At the rev-vdW-DF2 level, a 4-layer stack of MoSe2 in AbA BcB AbA BcB stacking (sites lettered from the bottom, anions in capitals, doped by two symmetric gates, carriers at 300 K, atoms held fixed) (remark: not checked against measurements) shows a fraction of carriers in layer 3 from the bottom at an electron density of 1×10¹³ cm⁻² of 0.37, a fraction of carriers in layer 4 from the bottom at an electron density of 1×10¹³ cm⁻² of 0.15, a fraction of carriers in layer 1 from the bottom at an electron density of 3×10¹³ cm⁻² of 0.23, a fraction of carriers in layer 2 from the bottom at an electron density of 3×10¹³ cm⁻² of 0.26, a fraction of carriers in layer 3 from the bottom at an electron density of 3×10¹³ cm⁻² of 0.32 and a fraction of carriers in layer 4 from the bottom at an electron density of 3×10¹³ cm⁻² of 0.19.

At the rev-vdW-DF2 with spin-orbit coupling level, MoS2 (4 layers, stacked AbA BcB CaC AbA) (site letters run upward, cations lowercase and anions uppercase, doped between two symmetric gate electrodes, Fermi statistics at 300 K, nuclei fixed) (remark: not checked against measurements) shows a fraction of carriers in layer 3 from the bottom at an electron density of 1×10¹³ cm⁻² of 0.22, a fraction of carriers in layer 4 from the bottom at an electron density of 1×10¹³ cm⁻² of 0.07, a fraction of carriers in layer 1 from the bottom at an electron density of 3×10¹³ cm⁻² of 0.34, a fraction of carriers in layer 2 from the bottom at an electron density of 3×10¹³ cm⁻² of 0.29, a fraction of carriers in layer 3 from the bottom at an electron density of 3×10¹³ cm⁻² of 0.23 and a fraction of carriers in layer 4 from the bottom at an electron density of 3×10¹³ cm⁻² of 0.15.

At the r2SCAN+rVV10 level, a 4-layer stack of InSe in AbbA BccB AbbA BccB stacking (site letters run upward, cations lowercase and anions uppercase, doped between two symmetric gate electrodes, Fermi statistics at 300 K, nuclei fixed) (remark: not checked against measurements) shows a fraction of carriers in layer 3 from the bottom at an electron density of 1×10¹³ cm⁻² of 0.28, a fraction of carriers in layer 4 from the bottom at an electron density of 1×10¹³ cm⁻² of 0.21, a fraction of carriers in layer 1 from the bottom at an electron density of 3×10¹³ cm⁻² of 0.27, a fraction of carriers in layer 2 from the bottom at an electron density of 3×10¹³ cm⁻² of 0.23, a fraction of carriers in layer 3 from the bottom at an electron density of 3×10¹³ cm⁻² of 0.22 and a fraction of carriers in layer 4 from the bottom at an electron density of 3×10¹³ cm⁻² of 0.28.